Computed values

W-site Cl at the commensurate tetragonal WSi2(110)/TiN(111) heterointerface, N-terminated on the TiN side, substituting for W 0.4 Å from the interface plane, one solute atom per 0.71 nm², matched at 4:9 surface cells, rotated by 0.2°, TiN strained by 1.2% and 0.4% / r2SCAN (remark: not checked against measurements; an idealized interface, with no sites tried inside the TiN) / segregation energy from a substitutional site in bulk WSi2 (negative if bound): -4.24 eV
substitutional Ti on W sites at the WSi2(110)/TaN(0001) interface (tetragonal WSi2, Ta-terminated WC-type TaN), substituting on the most open W site, one solute atom per 0.71 nm², matched at 4:9 surface cells, rotated by 0.2°, TaN strained by 3.1% and 2.3% / r2SCAN (remark: not checked against measurements; an idealized interface, with no sites tried inside the TaN) / segregation energy from a substitutional site in bulk WSi2 (negative if bound): -0.19 eV
Ru substituting for Si at the (211) twin boundary in C11b WSi2, one solute atom per 0.85 nm² / RPBE (remark: not checked against measurements; the solute relaxes over 1 Å off that site) / segregation energy from a substitutional site in bulk WSi2 (negative if bound) (most stable site): -2.50 eV